Calculated properties

Task: estimate the GGA-PBEsol result for GaIrZrMg (space group F-43m, cubic).
Answer: electron effective mass 1.44 electron masses